Simulation summary

Compound & Space group & System & Functional & Result \\
\hline
SnPb3Ge4Si4 & #8 & - & r2SCAN & E_form 0.21 eV per atom \\
Ag2In2Te3Se & Fmm2 & - & PBEsol & polycrystalline transverse sound velocity 1.527 km/s; ΘD (elastic) 162.2 K \\
In5GaSe6 & #8 & isolated sheet, 1 layer & r2SCAN+D3(BJ) & mean nearest-neighbour distance 2.594 Å; thickness between the outermost atoms 5.421 Å; a-axis lattice constant 3.970 Å; b lattice parameter 20.64 Å \\
Na10In2Se3S5 & #1 & - & vdW-DF-cx & average electron effective mass 0.27 m₀ \\